Computed values

AlBIn$_{2}$P$_{4}$ in Amm2 by PBEsol+D3(BJ) (remark: doubtful: it includes the strain energy of another functional's geometry) -> heat of formation -0.08 eV atom⁻¹
In$_{3}$Rh$_{4}$Sc in Pmmm, [010] axis strained uniaxially by +1.5% by DFT-r2SCAN -> volume 16.6 Å³ per atom
Al$_{4}$BiP$_{3}$ in I-42m by DD-RSH-CAM -> theoretical minimum direct band gap 1.568 eV
Al$_{2}$As$_{5}$In$_{4}$P in P3m1 by DFT-PBEsol -> C$_{13}$ 33.25 GPa, C$_{33}$ 126.4 GPa, C$_{44}$ 24.52 GPa, Poisson's ratio (Hill) 0.291, empirically estimated Vickers hardness 4.564 GPa, polycrystalline P-wave velocity 4.572 km s⁻¹